First-principles data

- the gas-phase dissociative ionization e⁻ + TaF5(py) → TaF5⁺ + pyridine + 2 e⁻, py: pyridine: r²SCAN-D4//ωB97X-D3(BJ) (remark: not checked against measurements) thermochemical threshold at 0 K 14.75 eV
- single Al dopant replacing a host atom 4.4 Å under the Ir(111) surface: BEEF-vdW on rescaled rev-vdW-DF2 geometries (remark: the same calculation in rev-vdW-DF2 missed its lab check on pure metals) formation energy of substitutional Al on the Ir site (referenced to the elemental solids) -1.32 eV
- amorphous In-Ga-Zn oxide (In:Ga:Zn = 2:2:1), O atom (bonded to 2 In, 1 Ga and 1 Zn; 3.88 Å from the defect) at interstitial H (charge +1; as a hydroxyl; nearest metals Ga at 2.3 Å, Ga at 2.5 Å, Ga at 2.6 Å, In at 2.7 Å and In at 3.5 Å): HSE06 on r²SCAN geometries (remark: such values missed their lab check; a learned potential made the glass; includes a lasting rearrangement of the glass) ¹⁷O NMR quadrupolar coupling parameter C_Q -2.92 MHz
- H-terminated Si(100)-(2×1) (one H per dimer atom), etch step F2(g) → F (on a further Si) + F (on the site's own Sn and its neighbour Si), with the surface's Sn-Si parted (the first reaction of F2 near the Sn-Si back bond of (*Si)2(*SiH)SnH; Sn in place of the reacting Si atom), 1.18 nm² surface cell: r²SCAN+rVV10 (remark: this method missed its lab check on barriers; another bond may react more easily; no saddle was found) activation energy Ea referenced to the path's starting point 0.00 eV
- amorphous SiCN:H dielectric whose H atomic fraction is 39% (represented by Si36N22C28H54), one H2 molecule, at the minimum-energy site of one simulation cell, centre 2.61 Å from the closest atom of the guest-free glass, closest contact H···H = 2.62 Å: r²SCAN on r²SCAN+rVV10 geometries (remark: not checked against measurements; the glass is a bond-switching model) incorporation energy E_inc (free-gas reference, negative means bound) -0.03 eV
- GaN(0001), with three Cl for every four top Ga atoms, 1.05 nm² surface cell: HSE06-D3(BJ)//r²SCAN+rVV10 (remark: the polar slab has an unscreened field) valence band edge of the slab, referenced to the vacuum level -8.50 eV, LUMO energy of the slab with respect to the vacuum level -4.75 eV
- body-centered cubic molybdenum, Hf_Mo: DFT-r2SCAN (remark: the same calculation in PBEsol missed its lab check) isotropic elastic dipole (positive for lattice expansion) 7.0 eV
- amorphous In-Ga-Zn oxide (In:Ga:Zn = 1:4:1), O atom (bonded to 1 In and 2 Ga; 1.68 Å from the defect) at interstitial H (charge -1; as a hydroxyl; nearest metals Ga at 2.4 Å, Ga at 2.5 Å, In at 2.6 Å, Ga at 2.7 Å and In at 2.9 Å): HSE06 on r²SCAN geometries (remark: such values missed their lab check; a learned potential made the glass; metals trap two of the electrons, and in HSE06 such forms are almost never as stable as charge +1; includes a lasting rearrangement of the glass) ¹⁷O NMR quadrupolar coupling parameter C_Q 5.61 MHz
- low-density non-crystalline InGaZnO4 (mass density 5.53 g/cm³), Ga atom (bonded to 4 O; 4.00 Å from the defect) at an O vacancy holding two H (charge 0; as two H on metals; the missing O was bonded to 2 In and 1 Zn; nearest metals In at 2.0 Å, Zn at 2.1 Å, In at 2.1 Å, Zn at 3.6 Å and Zn at 3.6 Å): LAK on r²SCAN geometries (remark: such values missed their lab check; a learned potential made the glass) nuclear quadrupole coupling constant C_Q of ⁷¹Ga 11.2 MHz
- SrTiO3 (perovskite, 8 f.u. cell, 4 Ca in place of Sr), one quasi-random cell, (001) film at +1% biaxial strain, space group Pm, pseudocubic axes a ≤ b, single domain at 0 K and fixed strain: r²SCAN+rVV10 with PBEsol's Born charges and ε∞ (remark: this method missed its lab check; the perovskite cell's tilts and polarity may come from its cation order; for one orientation of the dopants; the cell is polar, so this may be a frozen ferroelectric's response; omits the quantum motion that keeps real SrTiO3 non-polar) large-signal εr (E ⊥ film plane, ±1 MV/cm) 96.2, out-of-plane ΔP at 1 MV/cm 8.43 μC/cm², dielectric energy storage density under a field of 1 MV/cm perpendicular to the film 4.20 J/cm³
- rock-salt magnesium monoxide, v_Mg, charge 0, spin 1, about D4h symmetry, nucleus: O with 6 Mg at 2.08 to 2.15 Å, 2.94 Å from the atom with the most spin, mean of 8 alike: r²SCAN on HSE06 geometries (remark: HSE06, which gave the structure, may spread the hole too far) e²qQ/h for ¹⁷O -0.71 MHz, atomic spin population (Voronoi partitioning) 0.034 electrons
- OH-terminated amorphous SiO2 (4.1 OH nm⁻²), 3-hexyne adsorbed, 1.45 nm² supercell: transition-state theory on HSE06-D3(BJ)//r²SCAN+rVV10 (remark: not checked against measurements; one patch of a glass that a learned potential made; the slab has a lower form) Arrhenius parameter Ea of molecular desorption at 250 °C 0.81 eV, 150 °C rate constant for desorption as the intact molecule, as log10(k/s⁻¹) 6.7, 250 °C rate constant for desorption as the intact molecule, as log10(k/s⁻¹) 8.6, 350 °C rate constant for desorption as the intact molecule, as log10(k/s⁻¹) 9.8, 450 °C rate constant for desorption as the intact molecule, as log10(k/s⁻¹) 10.7
- gas-phase DEA reaction CHFCl2 + e⁻ → CFCl2⁻ + H: CCSD(T)//ωB97X-D3(BJ) (remark: not checked against measurements) thermochemical threshold at 0 K 2.06 eV
- CuAl2 (space group I4/mcm), Cl trapped at a vacancy of Al, Cl next to 4 Al and 2 Cu: DFT-r2SCAN shortest Cl-Al interatomic distance 2.38 Å, shortest Cl-Cu interatomic distance 2.85 Å, distance from Cl to the nearest ideal Al lattice site (vacant) 1.31 Å
- anatase titanium(IV) oxide (space group I4_1/amd, no. 141), Na_i: DD-RSH-CAM (remark: a lower state may be missing; this method missed its lab check) maximum stable charge state 1 e, lowest thermodynamically stable charge state 0.00 e
- gaseous AsFBr2, name: dibromofluoroarsine: ωB97M-V//ωB97X-D3(BJ) vertical ionization potential 10.51 eV